First-principles data

Task: estimate the PBEsol on rescaled r²SCAN geometries result for a freestanding nanowire (growth direction [111], diameter 0.57 nm) of cubic Ir (No. 225) (12-atom repeat unit) (remark: functionals differ widely on its moments).
Answer: Fermi-level DOS per atom 1.36 states/(eV atom)

Q: What does RPBE on rescaled r²SCAN geometries give for a freestanding nanowire (growth direction [111], diameter 1.19 nm) of cubic W (No. 229) (19-atom repeat unit)?
A: The Fermi-level DOS per atom is 0.890 states/(eV atom).

Q: What does LDA on PBEsol geometries give for vacancies created by randomly removing Ti atoms in orthorhombic TiSi2 (No. 70) (2.9 defects per 100 lattice sites, i.e. 9% of the Ti sublattice)?
A: The Fermi-level DOS per atom is 0.39 states/(eV atom).

Task: estimate the PBEsol on rescaled r²SCAN geometries result for a free-standing (110) nanofilm (thickness 1.78 nm) of cubic Mo (No. 229) (thickness: 8 atomic layers, adsorbate: F (ordered, top side only), coverage: 7.1 atoms/nm²).
Answer: N(EF) per atom of the conductor 0.699 states/(eV atom)